[PBEsol on r2SCAN geometries] Ag substituting for W in amorphous W₂N, mean over sites (remark: not checked against measurements; a learned potential made the glass; only 1 site gave a value; sites were chosen for an easy hop of the host's atom): Ea(vacancy hop) − Ea(W self-hop), from barrier difference minus vacancy binding = -1.33 eV